DFT results

| compound | symmetry | observed | method | remark | result |
|---|---|---|---|---|---|
| MoSTe | No. 160 | - | PBEsol on HSE06 bands with spin–orbit coupling | - | in-plane (ab) hole mobility at 300 K 155.5 cm² V⁻¹ s⁻¹; 300 K average hole mobility in the plane of the applied strain 155.5 cm² V⁻¹ s⁻¹ |
| indium gallium aluminum nitride (In2GaAlN4) | No. 111 | - | PBEsol on HSE06 bands with spin–orbit coupling | - | in-plane (ab) hole mobility at 300 K 66.03 cm² V⁻¹ s⁻¹; hole mobility along the c axis at 300 K 60.56 cm² V⁻¹ s⁻¹; 300 K average hole mobility in the plane of the applied strain 66.03 cm² V⁻¹ s⁻¹; hole mobility μ⊥ at 300 K (perpendicular to the strain plane) 60.56 cm² V⁻¹ s⁻¹ |
| indium aluminum antimonide (InAlSb2) | No. 115 | Al0.5In0.5Sb (alloy, F-43m): hole mobility 80 cm²/(V s) (298 K) | PBEsol on HSE06 bands with spin–orbit coupling | - | in-plane (ab) hole mobility at 300 K 685.8 cm² V⁻¹ s⁻¹; hole mobility along the c axis at 300 K 508.3 cm² V⁻¹ s⁻¹; 300 K average hole mobility in the plane of the applied strain 685.8 cm² V⁻¹ s⁻¹; hole mobility μ⊥ at 300 K (perpendicular to the strain plane) 508.3 cm² V⁻¹ s⁻¹ |
| ZnAlPS | R3m | - | PBEsol on HSE06 bands with spin–orbit coupling | doubtful | in-plane (ab) hole mobility at 300 K 87.90 cm² V⁻¹ s⁻¹; hole mobility along the c axis at 300 K 25.77 cm² V⁻¹ s⁻¹; 300 K average hole mobility in the plane of the applied strain 56.84 cm² V⁻¹ s⁻¹; hole mobility μ⊥ at 300 K (perpendicular to the strain plane) 87.90 cm² V⁻¹ s⁻¹ |
| Zn2SeTe | P-4m2 | - | PBEsol on HSE06 bands with spin–orbit coupling | doubtful | in-plane (ab) hole mobility at 300 K 158.1 cm² V⁻¹ s⁻¹; hole mobility along the c axis at 300 K 95.07 cm² V⁻¹ s⁻¹; μh along the stress axis at 300 K 95.07 cm² V⁻¹ s⁻¹; average μh normal to the stress axis at 300 K 158.1 cm² V⁻¹ s⁻¹ |
| zinc silicon nitride | No. 160 | - | PBEsol on HSE06 bands with spin–orbit coupling | - | in-plane (ab) hole mobility at 300 K 72.35 cm² V⁻¹ s⁻¹; hole mobility along the c axis at 300 K 11.96 cm² V⁻¹ s⁻¹; 300 K average hole mobility in the plane of the applied strain 42.16 cm² V⁻¹ s⁻¹; hole mobility μ⊥ at 300 K (perpendicular to the strain plane) 72.35 cm² V⁻¹ s⁻¹ |